DFT results

iron arsenide Fe₂As in P4/nmm, (001) surface, 5.8 Å thick layer
functional: r2SCAN
remark: doubtful: it includes the strain energy of another functional's geometry
surface energy: 0.53 J m⁻²

tantalum phosphide TaP₂ in C2/m, (100) surface, 7.7 Å thick layer
functional: PBE
remark: doubtful: it includes the strain energy of another functional's geometry
surface energy: 2.36 J m⁻²

yttrium gallium indium nitride Y₂GaInN₄ in R3̄m, (112̄0) surface, 8.4 Å thick layer
functional: r2SCAN
surface energy: 1.87 J m⁻²

Hf4CN2 in I4/mmm, (100) surface, 4.5 Å film
functional: r2SCAN
remark: doubtful: it includes the strain energy of another functional's geometry
surface energy: 1.72 J m⁻²